* trigonal Al4Ga4Sb5As3 (P3m1): DFT-PBE calculated bandgap 0.00 eV
* trigonal iridium diselenide (P-3m1), +2.4% biaxial strain in the (0001) plane: SCAN (remark: doubtful: it includes the strain energy of another functional's geometry) strain energy Es 16.41 meV atom⁻¹
* monoclinic ZrNbMoN3 (P2_1/m): MACE-MPA-0 (machine-learned potential) (remark: doubtful: it relaxed to a cell whose proportions differ from the given one's by over 8%; without LO-TO splitting) highest-frequency Γ mode without LO–TO splitting 616 cm-1
* SnHgSeTe, two-dimensional structure: DFT (LDA) average DOS within approximately ±0.2 eV of the Fermi level 0.346 states/eV per atom